DFT results

B2 Ba1 C2 in I4/mcm was studied in PBEsol, where its bulk modulus equals 126 GPa.
Within r2SCAN, Y2PdPtAu2Ag2 in C222 is found to have a bulk modulus of 117 GPa.
Within PBEsol, Cs1 F5 Fr1 Rh1 in Pmmm is found to have a bulk modulus of 25 GPa.
Within BEEF-vdW, Br1 Ga1 I2 in Cm is found to have a bulk modulus of 7 GPa.
Within PBEsol, Al3 Cu1 Pd2 in P-3m1 is found to have a bulk modulus of 159 GPa.
CaInO2I in C2/m was studied in PBEsol, where its bulk modulus equals 56 GPa.
Within PBEsol, Mo1 Pd1 Zr2 in P4/mmm is found to have a bulk modulus of 158 GPa.
Within PBEsol, Ba2 Ni1 O6 Se1 in Fm-3m (remark: not the ground state) is found to have a bulk modulus of 138 GPa.
Na1 O2 Rb1 Zn1 in C2/c was studied in PBEsol, where its bulk modulus equals 57 GPa.
Within MACE-MPA-0 (machine-learned potential), Bi2 P1 Y3 in P-3m1 is found to have a bulk modulus of 60 GPa.
Within HSE06, Ag1 Pd1 Sn4 in P4/mmm is found to have a bulk modulus of 71 GPa.
S1 Sn1 Y2 in R-3m was studied in LDA, where its bulk modulus equals 86 GPa.
Within PBEsol, Ti3MoW2Ge2Si in Amm2 is found to have a bulk modulus of 196 GPa.
YBr2Cl in P1 was studied in rVV10, where its bulk modulus equals 13 GPa.
Within PET-OMAD-S (machine-learned potential), Hg1 Li1 Rb1 Te2 in I-4m2 is found to have a bulk modulus of 20 GPa.
Within PBEsol, Cu2 Hf1 Se3 in C2/m is found to have a bulk modulus of 56 GPa.
Within MACE-MPA-0+D3(BJ) (machine-learned potential), As4 Ge1 K4 Si1 in I222 is found to have a bulk modulus of 31 GPa.
Ti2SnGeO8 in Cmmm was studied in PBEsol, where its bulk modulus equals 215 GPa.
Al3 Cu1 Ni1 Y3 Zn1 in P-6 was studied in PBEsol, where its bulk modulus equals 89 GPa.
Be1 Cd1 Mg2 S4 in R3m was studied in PBEsol, where its bulk modulus equals 64 GPa.
Within MACE-MPA-0 (machine-learned potential), Cd2 Mg3 O6 Zn1 in P1 is found to have a bulk modulus of 98 GPa.
WPt in Pmma was studied in PET-OMAD-S (machine-learned potential), where its bulk modulus equals 307 GPa.
Within r2SCAN, Al1 Ga1 S3 in R32 is found to have a bulk modulus of 103 GPa.
Within PBEsol, Al2 Ca1 Te4 in I422 is found to have a bulk modulus of 31 GPa.